{"formula": "trigonal AgCu₂ intermetallic", "sg": "P-3m1, No. 164", "xc": "GGA-PBEsol", "volume [Å³ per atom]": 13.4}
{"formula": "cubic LiAg₃Cl₄ (lithium silver chloride)", "sg": "Pm-3m, No. 221", "xc": "PW91", "volume [Å³ per atom]": 21.2}